According to r²SCAN+rVV10, the reaction MoCl5 → MoCl4(Cl)* + Cl* (in which the surface's Si-Cl bond parts, with what it took from the surface in brackets) on β-Si<sub>3</sub>N<sub>4</sub>(0001) covered with Cl (6.0 nm⁻²) and NH (6.0 nm⁻²) (1.50 nm² of surface per supercell) has a Bader charge of the reacting Si atom at the transition state of 3.00 e and a Bader charge of the reacting Mo atom at the transition state of 2.11 e. According to r²SCAN+rVV10, the reaction Ru(EtCp)2 → RuC14H17* + H* (Ru(EtCp)2 = bis(ethylcyclopentadienyl)ruthenium) at a full inhibitor layer of aniline (bound by aniline → C6H6N* + H*; 1.4 per nm²) on dried amorphous SiO<sub>2</sub> with 1.4 × 10¹⁴ free OH/cm² and strained, exposed surface Si (1.45 nm² of surface per supercell) (remark: one patch of a glass that a learned potential made; the slab has a lower form) has a Bader charge of the reacting Si atom at the transition state of 3.29 e, a Bader charge of the reacting O atom at the transition state of -1.58 e, a Bader charge of the reacting C atom at the transition state of -0.55 e and a Bader charge of the reacting H atom at the transition state of 0.31 e. According to r²SCAN+rVV10, the reaction C8H20NSi* → CH2* + C7H18NSi* at a full inhibitor layer of butyl(dimethylamino)dimethylsilane (bound by SiMe2(nBu)(NMe2) → SiC8H20N* + ½ H2; 2.0 per nm²) on clean W(110) surface (1.48 nm² of surface per supercell) has a Bader charge of the reacting Si atom at the transition state of 2.49 e, a Bader charge of the reacting C atom at the transition state of -1.12 e and a Bader charge of the reacting N atom at the transition state of -1.44 e.